With DFT (r2SCAN), we obtain for solute La atoms in HfC (Fm-3m, No. 225) (rich limits set by the pure elements or spontaneous vacancies, ignoring other compounds) (remark: this method missed its lab check; this route is in doubt) an equilibrium activation energy for diffusion by the Hf vacancy mechanism, relative to its most stable site (Hf-rich limit) of 10.80 eV and an equilibrium E_a for Hf-vacancy-assisted diffusion from the ground-state site, C-rich of 9.36 eV.